DFT results

crystal & symmetry & theory & volume per atom [Å³/atom] \\
\hline
Hf3BN5 & No. 167 & r²SCAN & 12.4 \\